First-principles data

With rev-vdW-DF2, we obtain for atomic H on O-precovered Mo(110) (9.1 O/nm²) (slab area 1.75 × 10⁻¹⁴ cm² per cell) a minimum adsorbate–surface H–Mo distance of 1.89 angstrom.